r2SCAN predicts that PuZr2N4 (Cmcm) has an energy of formation of -1.69 eV per atom.
r²SCAN+rVV10 predicts that RhBa6As2Cl3 (C2/m) has an energy of formation of -1.78 eV per atom.
r²SCAN+U gives CdCoFeF6 (P42nm) an energy of formation of -2.44 eV per atom.
r2SCAN gives the uranium cobalt antimonide U3Co3Sb4 (I-43d) an energy of formation of -0.48 eV per atom.
r2SCAN predicts that Hf5FeRu4 (P4/mmm) has an energy of formation of -0.72 eV per atom.
r2SCAN gives the lead titanium sulfide PbTi4S8 (R-3m) an energy of formation of -1.42 eV per atom.
r2SCAN predicts that Y2Co2Ag (Cmmm) has an energy of formation of -0.16 eV per atom.
r2SCAN predicts that La2YCu2Ga2 (R-3m) has an energy of formation of -0.46 eV per atom.
r2SCAN gives Ca3Pt9SiB2 (P-3m1) an energy of formation of -0.79 eV per atom.
r²SCAN+rVV10 predicts that C26H22Ag2F14O4S2 (P-1) has an energy of formation of -0.60 eV per atom.
r2SCAN gives face-centered tetragonal indium an energy of formation of 0.00 eV per atom.
r2SCAN gives intermetallic FePd14Zn (Amm2) an energy of formation of -0.11 eV per atom.
r2SCAN predicts that intermetallic Ba3RhAg (P2_1/m) has an energy of formation of -0.18 eV per atom.
r²SCAN+rVV10 gives the francium copper protactinium sulfide FrCuPaS3 (Cmcm) an energy of formation of -1.52 eV per atom.
r2SCAN gives intermetallic BaSrSn2 (Cmcm) an energy of formation of -0.80 eV per atom.
r²SCAN+rVV10 predicts that C4H8Cl3NO (Cc) has an energy of formation of -0.33 eV per atom.